First-principles data

r²SCAN with hybrid band edges gives a-TaYO₄ deposited on GaN (remark: a learned potential made the glass; this method failed a lab check: barrier for electrons) a band offset CBM(TaYO₄) − CBM(GaN) of 1.625 eV.